At the r2SCAN level, CrAsS (Pca21) shows an electron mass (along c) of 0.92 m_e, an electron mass (along a) of 1.2 m_e and an electron mass (along b) of 1.3 m_e.

At the r²SCAN+rVV10 level, Rb3Dy2YS6 (#12) shows an electron mass (along a) of 0.49 m_e, an electron mass (along b) of 0.49 m_e and an electron mass (normal to the ab plane) of 0.67 m_e.

At the r²SCAN+rVV10 level, ReBr2Cl2 (#12) shows an electron mass (at 3° from the normal to the bc plane) of 1.7 m_e, an electron mass (at 3° from c) of 1.9 m_e and an electron mass (along b) of 8.9 m_e.

At the r2SCAN level, Li3TlRh2O6 (#12) shows an electron mass (along b) of 0.81 m_e, an electron mass (at 9° from [101]) of 0.94 m_e and an electron mass (at 13° from [10−1]) of 1.1 m_e.

At the r²SCAN+U level, K2VW3O12 (C2/m) shows an electron mass (at 6° from a) of 1.2 m_e, an electron mass (along b) of 2.0 m_e and an electron mass (at 6° from the normal to the ab plane) of 2.7 m_e.

At the r²SCAN+rVV10 level, Ba3GdTiS6 (#167) shows an electron mass (in the ab plane) of 3.7 m_e and an electron mass (along c) of 1.7 m_e.

According to r²SCAN+rVV10, GaSiTe3 (#162) has an electron mass (in the ab plane) of 0.33 m_e and an electron mass (along c) of 0.36 m_e.

At the r2SCAN level, Cs3Ag2PdF9 (#164) shows an electron mass (in the ab plane) of 0.76 m_e and an electron mass (along c) of 1.8 m_e.